With optB88-vdW//rev-vdW-DF2, we obtain for CHCHCC(ads) → CHCC(ads) + CH(ads) on Ru(10-15) (remark: the same calculation in rev-vdW-DF2 missed its lab check) an activation energy (Ea) relative to the adsorbed reactant state of 1.02 eV. Calculations on CC(O)CHCO(ads) → CHC(C)O(ads) + CO(ads) on Mo(111) with rev-vdW-DF2 (remark: this method missed its lab check) yield an activation energy (Ea) relative to the adsorbed reactant state of 0.75 eV. Calculations on the transfer of a cyclo[CCHCHCHCH] ligand from Ti(cyclo[CCHCHCHCH])Cl3* to the Al-terminated Al3Ti(110) surface, leaving TiCl3* with rev-vdW-DF2 (remark: this method missed its lab check) yield an activation energy (Ea) relative to the adsorbed reactant state of 0.67 eV. With optB88-vdW//rev-vdW-DF2, we obtain for Mo(NH2)F* → MoF* + NH2* on the Mo/N-terminated β-Mo2N(001) surface (remark: the same calculation in rev-vdW-DF2 missed its lab check) an activation energy (Ea) relative to the adsorbed reactant state of 1.06 eV. Calculations on Ir(CH3C(O)CC(CH3)O)(CO)2(ads) → Ir(CO)2(ads) + CH3C(O)CC(CH3)O(ads) on Ir(111) with RPBE//rev-vdW-DF2 yield an activation energy (Ea) relative to the adsorbed reactant state of 0.17 eV. Calculations on the dissociation of adsorbed CH3NH2 into adsorbed CH2NH2 and H on the Ni/Si-terminated NiSi(111) surface with r²SCAN+rVV10//rev-vdW-DF2 (remark: the same calculation in rev-vdW-DF2 missed its lab check; a much lower path may exist) yield an activation energy (Ea) relative to the adsorbed reactant state of 1.92 eV and a transition-state level on the energy profile, with the gas-phase reactant as zero of 0.23 eV. Calculations on the bond scission of adsorbed CH3NCH that gives CH3N* and CH* on the Si-terminated (10-12) surface of NbSi2 with r²SCAN+rVV10//rev-vdW-DF2 (remark: the same calculation in rev-vdW-DF2 missed its lab check) yield an activation energy (Ea) relative to the adsorbed reactant state of 0.68 eV. With rev-vdW-DF2, we obtain for the reaction CH2NH2* → CHNH2* + H* on Si-terminated PtSi(011) (axes b < a < c) (remark: this method missed its lab check) an activation energy (Ea) relative to the adsorbed reactant state of 1.09 eV. Calculations on the reaction SiF2I2* → SiF2I* + I* on Si-terminated NiSi2(111) with RPBE//rev-vdW-DF2 (remark: the reactant is unbound in this method, so this means little) yield an activation energy (Ea) relative to the adsorbed reactant state of 0.48 eV. Calculations on Al(CH3)3Br(ads) → Al(CH3)2Br(ads) + CH3(ads) on γ-TiAl(110) with Al termination with RPBE//rev-vdW-DF2 yield an activation energy (Ea) relative to the adsorbed reactant state of 0.96 eV. With RPBE//rev-vdW-DF2, we obtain for the N2(a) → 2 N(a) step on a RuAl(100) slab with Al termination (remark: the reactant is unbound in this method, so this means little) an activation energy (Ea) relative to the adsorbed reactant state of 1.09 eV. With optB88-vdW//rev-vdW-DF2, we obtain for the bond scission of adsorbed SiFCH3 that gives CH3* and SiF* on the Si-terminated (10-12) surface of TaSi2 (remark: the same calculation in rev-vdW-DF2 missed its lab check; the barrier may be too low, as DFT didn't follow the whole path) an activation energy (Ea) relative to the adsorbed reactant state of 0.97 eV.